CeIn3 [Pm-3m] by DFT-PBEsol -> Ce spin magnetic moment ms 0.66 Bohr magnetons [measured: ordered moment 0.65 μB (AuCu3 type, for Ce)]
rock-salt cerium monosulfide by vdW-DF3-opt2 -> Ce spin magnetic moment ms 0.00 Bohr magnetons [measured: ordered moment 0.57 μB (cubic, for Ce, 4.2 K)]
CeTe3 [Cmcm] by vdW-DF3-opt2 -> Ce spin magnetic moment ms 0.76 Bohr magnetons
cerium tetraboride [P4/mbm] by DFT-PBE -> Ce spin magnetic moment ms 0.00 Bohr magnetons